wurtzite AlN (P63mc), Ge on N's site, charge 0, spin 1/2, about C1 symmetry, nucleus: Al with 4 N at 1.87 to 1.90 Å, 4.83 Å from the atom with the most spin; HSE06 (remark: rough, as it's sensitive to the k-mesh; the isotropic part lacks core polarization); aluminum-27 A-tensor principal value closest to zero 3.70 MHz; aluminum-27 A-tensor principal value ranked second by magnitude 3.76 MHz; principal ²⁷Al hyperfine coupling of largest magnitude 8.86 MHz
cubic ZrN (Fm-3m), freestanding (110) thin film (t = 0.49 nm), 3 atomic layers, 300 K, current along [1-10]; r²SCAN (remark: not checked against measurements; magnetic here, unlike the bulk, perhaps spuriously); ballistic conductance per unit width for a Fermi level shift of -0.2 eV 5.08 G₀/nm; ballistic conductance per unit width for a Fermi level shift of -0.1 eV 5.44 G₀/nm; ballistic conductance per unit width for a Fermi level shift of +0.1 eV 4.97 G₀/nm; ballistic conductance per unit width for a Fermi level shift of +0.2 eV 5.05 G₀/nm
gas-phase dissociation HfCl4(SMe2)⁻ → HfCl4⁻ + Me2S; ωB97M-V//ωB97X-D3(BJ) (remark: not checked against measurements); ΔE$_{diss}$(0 K) 0.48 eV
alpha-quartz SiO$_2$ (P3$_2$21), C-N pair (CSi–NO), charge 0, spin 1/2, about C1 symmetry, nucleus: O with 2 Si at 1.62 Å, 2.71 Å from the atom with the most spin; r²SCAN on HSE06 geometries; ¹⁷O C$_Q$ -5.48 MHz; net unpaired spin inside the atomic Voronoi polyhedron 0.005 electrons
an isolated pair of neutral Mg and Ir atoms, lowest electronic state found, relative to the separate atoms; scalar-relativistic Hartree-Fock (remark: not checked against measurements; lacks spin-orbit coupling, which matters here); interatomic potential at 1.5 Å 14.16 eV; interatomic potential at 1.6 Å 9.670 eV; interatomic potential at 1.8 Å 4.366 eV; interatomic potential at 2 Å 1.641 eV; interatomic potential at 2.2 Å 0.315 eV
aqueous [YCl$_2$(H$_2$O)$_6$]⁺ ion, dodecahedral, singlet; B3LYP-D4/C-PCM with 12 explicit outer waters; d$_{avg}$(Y–Cl) 2.851 Å; Y–water bond distance (avg.) 2.409 Å; total number of HBs donated to the outer solvating waters 10; number of H-bonds accepted by the solute from the outer waters 7
rhombohedral ordered PbZr$_{0.5}$Ti$_{0.5}$O$_3$ (R3m), Pb-site As (AsPb), on the 3a site with 9 O neighbours at a mean 2.77 Å; r²SCAN; Bader charge of the As atom in charge state +3 2.42 e; Bader charge of the As atom in charge state +1 1.80 e
amorphous SiOₓ with x = 1.75 (modelled as Si40O70), reaction Si-O + HF → Si-F + H-O of one molecule with one Si-O bond, at one 1.63 Å bond picked for a low product, with the attacked Si bonded to 4 O, and the leaving O to 2 Si at an angle of 139° to the bond; transition-state theory on r²SCAN+rVV10 (remark: not checked against measurements; the glass is a bond-switching model; no tunnelling or back reaction); log10 prefactor (s⁻¹, incl. ZPE term, 25 °C) 13.0; log10 rate coefficient (s⁻¹, molecule already at the bond, 400 °C) 3.2; log10 of the reaction rate per bond in s⁻¹ at 400 °C, in equilibrium with the gas at 1 bar -0.1; log10 prefactor (s⁻¹, incl. ZPE term, 400 °C) 12.2; log10 rate coefficient (s⁻¹, molecule already at the bond, 900 °C) 6.7; log10 of the reaction rate per bond in s⁻¹ at 900 °C, in equilibrium with the gas at 1 bar 2.3
formation of neutral [Sc(OH)$_3$(H$_2$O)$_3$] and H⁺ from the [Sc(OH)$_2$(H$_2$O)$_4$]⁺ cation in water; ωB97M-V/SMD//B3LYP-D4 with no outer waters and a literature proton hydration energy (remark: this method missed its lab check; the method's mean absolute error on like measurements is 4.1 log units; a structure keeps a stray imaginary mode); pKa (25 °C) 6.3; standard-state reaction Gibbs free energy (25 °C) 36.0 kJ/mol
clean (010)-oriented NiSi surface (Pnma convention, b shorter than a and c), C atom (bonded to H and 2 C, and to Ni of the surface; one of 2 alike) of intact adsorbed MgCp2, coverage 0.89 per nm²; r²SCAN ΔSCF on r²SCAN+rVV10 geometries (remark: not checked against measurements; the thin slab distorts; the surface is metastable, as it has a lower form; partly dissociated, with a bond stretched by over 18%; at best metastable, as a reacted form is lower); core-level C 1s binding-energy shift (relative to C bonded to H, 2 C and Mg in gaseous MgCp2, after adding the adsorbate-free surface's work function) -1.03 eV; initial-state part of the C 1s shift (relative to C bonded to H, 2 C and Mg in gaseous MgCp2, after adding the adsorbate-free surface's work function) 1.61 eV; final-state (screening) part of the C 1s shift (relative to C bonded to H, 2 C and Mg in gaseous MgCp2, after adding the adsorbate-free surface's work function) -2.64 eV
interstitial W inside the layer in free-standing monolayer WS2 (2H) under 4% biaxial tension; rev-vdW-DF2 (remark: not checked against measurements); neutral-state formation energy with body-centred cubic tungsten as the reference phase 4.14 eV; formation energy at q = 0 under tungsten-rich conditions 4.14 eV; formation energy at q = 0 under sulfur-rich conditions 6.49 eV
reaction Ru(Cp)* + H* → Ru* + CpH* on Al-terminated RuAl(100); rev-vdW-DF2 (remark: this method puts whole depositions too far uphill); energy of reaction with all species adsorbed separately 1.43 eV
amorphous In-Ga-Zn-O (In:Ga:Zn = 2:1:2), O atom (of those within 4 Å) whose 1s level changes most at an O vacancy holding one H (charge -1; with two electrons trapped on metals); HSE06 on r²SCAN geometries (remark: such values missed their lab check; a learned potential made the glass; most sites may ionize in a larger cell; some sites aren't minima in HSE06; some sites include a lasting rearrangement of the glass; most sites are probably less stable than at charge +1); ¹⁷O NMR quadrupolar coupling magnitude abs(C_Q), averaged over 10 sites 4.12 MHz; smallest absolute ¹⁷O NQCC (C_Q) of 10 oxygen sites 1.92 MHz; max abs(C_Q) of ¹⁷O over 10 sites 6.51 MHz; 1σ width of the distribution of oxygen-17 quadrupolar coupling (C_Q) magnitudes over 10 sites 1.32 MHz
amorphous In2O3, O atom (bonded to 4 In at 2.09 to 2.23 Å), defect-free, quenched sample 4; LAK on r²SCAN geometries (remark: such values missed their lab check; a learned potential made the glass; the sign means little, as η is near 1); nuclear quadrupole coupling constant C_Q of ¹⁷O -0.82 MHz
Mo self-adatom at a close-packed step on Mo(110), Ni impurities filling alternate edge positions; transition-state theory on r²SCAN+rVV10 with PBEsol's prefactor (remark: this method missed its lab check on barriers; the adatom is metastable, as it's lower once it enters or rearranges the surface; the slab's magnetism may be an artefact; the added element's arrangement is assumed); rate constant k(25 °C) per path for terrace hops 17 s⁻¹; rate constant k(100 °C) per path for terrace hops 2900 s⁻¹; rate constant k(250 °C) per path for terrace hops 1e+06 s⁻¹; rate constant k(400 °C) per path for terrace hops 2.6e+07 s⁻¹
amorphous In-Ga-Zn-O (In:Ga:Zn = 1:3:2), O atom (neighbours Ga at 1.77 Å (which has 3 O), Ga at 1.86 Å (4 O); 2.76 Å from the defect) at an O vacancy (charge +1; the missing O was bonded to 2 Ga and 1 Zn; nearest metals Ga at 1.9 Å, Zn at 2.0 Å, Ga at 2.2 Å, Ga at 3.7 Å and Zn at 3.9 Å); HSE06 on r²SCAN geometries (remark: a learned potential made the glass; this form is never the stable one in HSE06); atomic s spin population ρ$_s$ in the PAW sphere 0.004 electrons; p-projected spin density integrated over the atomic PAW sphere 0.044 electrons
BH* on Ni(111), 0.85 nm² cell; rev-vdW-DF2; Φ(θ = 1.2 nm⁻²) 5.38 eV; mean net charge per adsorbate from Bader analysis, coverage 1.2 per nm² 0.07 e; Φ(θ = 4.7 nm⁻²) 5.42 eV; mean net charge per adsorbate from Bader analysis, coverage 4.7 per nm² 0.10 e; Φ(θ = 7.1 nm⁻²) 5.45 eV; mean net charge per adsorbate from Bader analysis, coverage 7.1 per nm² 0.11 e
cubic LaIn$_3$ (Pm-3m), r2SCAN structure; HSE06 + Boltzmann transport with a constant mean free path (remark: the same calculation in r2SCAN missed its lab check; the mean Hall coefficient's sign depends on the scattering that is assumed); weak-field ordinary Hall coefficient at 295 K 0.037 ×10⁻¹⁰ m³/C
a free-standing (001) film of 10 cation layers cut from rutile (P42/mnm) TiO2, 2×2 cell, with 2 H2O taken up on each face per 84 Å² cell; PBEsol on r²SCAN+rVV10 geometries (remark: not checked against measurements; sensitive to the arrangement of H); abs. face-to-face vacuum-level offset 0.00 eV
4H-SiC (P63mc), Ga on Si's site next to interstitial H, 4H polytype, charge 0, C1 symmetry, local vibrational mode: the 2nd highest of 3, a bend or wag of H across its bond to C; r²SCAN; H→D isotope shift of the defect's harmonic vibrational frequency -322.0 cm⁻¹; H/D wavenumber ratio in the harmonic approximation on deuteration of the defect 1.323; ¹²C→¹³C isotope shift of the harmonic frequency for one C atom 1.10 Å from the defect's H -4.3 cm⁻¹
nickel substituting for silicon at the Σ3 (111)[1-10] symmetric tilt grain boundary in fluorite NiSi$_2$, most stable site, one antisite atom per 0.88 nm²; r²SCAN; distance from the Ni antisite atom to the nearest other Ni atom 2.41 Å; r$_{min}$(Ni-Si), measured from the antisite atom 2.45 Å; net Bader charge of the antisite Ni -0.05 e; Voronoi volume at the Ni antisite site 13.3 Å³
cubic C (Fd-3m), F at a substitutional site (FC), charge +1, no free-carrier scattering, 1e20 defects/cm³, 300 K, relaxation-time approximation; HSE06 (partly with r²SCAN force constants) + T-matrix and Boltzmann transport (remark: the same calculation in r2SCAN missed its lab check on dopants that give free carriers; from a small supercell, whose images affect the defect strongly); phonon frequency f_50 at 50% of the accumulated κ$_{ph}$ 5.2 THz; MFP at the 50% point of the phonon thermal conductivity accumulation function 2000 nm
clean Ru(0001), (tert-butylimido)tris(dimethylamido)tantalum adsorbed on a full inhibitor layer of (dimethylamino)trimethylsilane (bound by SiMe3(NMe2) → SiC5H14N* + ½ H2; 1.9 per nm²), 1.57 nm² cell, gas at 10 Pa; transition-state theory on r²SCAN+rVV10 (remark: not checked against measurements; with estimated vibrations); log10 of the equilibrium fractional coverage by the intact molecule at 250 °C, ignoring reactions -13.6
gaseous MoH2Cl3, name: trichlorodihydridomolybdenum; ωB97X-D3(BJ); net atomic charge of molybdenum in the Hirshfeld scheme 0.56 e; Hirshfeld partial charge on each hydrogen atom -0.02 e; Hirshfeld q$_{min}$(Cl) -0.20 e; highest net charge on an individual chlorine atom from Hirshfeld population analysis -0.15 e; Mo Hirshfeld spin population 0.82; Hirshfeld atomic spin population of each H 0.01